Calculated properties

glassy Na2Si2O5, one H2O molecule, at one cell's bottleneck, in a ring of 4 Na, 2 Si and 6 O atoms, centred 1.45 Å from the nearest atom of the undisturbed glass, closest contact H to O 1.53 Å, at the transition state; r2SCAN+rVV10 (remark: a learned potential made the glass; bonds of the glass change; for the intact gas, which may also react with the glass; a lower path may be missing); 7th highest harmonic frequency of the guest (host atoms fixed): 320 1/cm; 8th highest harmonic frequency of the guest (host atoms fixed): 220 1/cm
amorphous SiO_x network with stoichiometry x = 1.5 (represented by Si44O66), one He atom, at one cell's bottleneck, in a ring of 7 Si and 6 O atoms, centred 2.16 Å from the nearest atom of the undisturbed glass, closest contact He to O 2.34 Å, at the transition state; r2SCAN+rVV10 (remark: the glass is a bond-switching model); highest harmonic normal-mode frequency of the gas species with the glass network fixed: 450 1/cm; 2nd highest harmonic normal-mode frequency of the gas species with the glass network fixed: 390 1/cm
glassy GeSe2, one Xe atom, at one cell's bottleneck, centred 2.17 Å from the nearest atom of the undisturbed glass, closest contact Xe to Se 3.50 Å, at the transition state; r2SCAN+rVV10 (remark: a learned potential made the glass; the top is approximate, as no saddle converged); highest harmonic normal-mode frequency of the gas species with the glass network fixed: 90 1/cm; 2nd highest harmonic normal-mode frequency of the gas species with the glass network fixed: 60 1/cm
amorphous GeO2, one NH3 molecule, at one cell's bottleneck, in a ring of 11 Ge and 11 O atoms, centred 2.21 Å from the nearest atom of the undisturbed glass, closest contact H to O 1.84 Å, at the transition state; r2SCAN+rVV10 (remark: a learned potential made the glass; a lower path may be missing); 7th highest harmonic frequency of the guest (host atoms fixed): 560 1/cm; 8th highest harmonic frequency of the guest (host atoms fixed): 440 1/cm; 9th highest harmonic frequency of the guest (host atoms fixed): 300 1/cm; 10th highest harmonic frequency of the guest (host atoms fixed): 280 1/cm; 11th highest harmonic frequency of the guest (host atoms fixed): 240 1/cm
glassy GeS2, one Kr atom, at one cell's lowest site, centred 3.7 Å from the nearest atom of the undisturbed glass, closest contact Kr to S 3.71 Å, at rest; r2SCAN+rVV10 (remark: a learned potential made the glass); highest harmonic normal-mode frequency of the gas species with the glass network fixed: 30 1/cm; 2nd highest harmonic normal-mode frequency of the gas species with the glass network fixed: 30 1/cm; harmonic vibrational frequency of the guest's 3rd highest mode with the glass atoms frozen: 20 1/cm
glassy Zr2Al2O7, one N2 molecule, at one cell's bottleneck, in a ring of 1 Al, 3 Zr and 4 O atoms, centred 1.84 Å from the nearest atom of the undisturbed glass, closest contact N to O 2.18 Å, at the transition state; r2SCAN+rVV10 (remark: a learned potential made the glass; bonds of the glass change; for the intact gas, which may also react with the glass; the gas is partly an ion, which semilocal DFT favours; the barrier is only a lower bound for its path; a lower path may be missing); highest harmonic normal-mode frequency of the gas species with the glass network fixed: 2240 1/cm; 2nd highest harmonic normal-mode frequency of the gas species with the glass network fixed: 530 1/cm; harmonic vibrational frequency of the guest's 3rd highest mode with the glass atoms frozen: 430 1/cm; 4th highest harmonic frequency of the guest (host atoms fixed): 370 1/cm; 5th highest harmonic frequency of the guest (host atoms fixed): 280 1/cm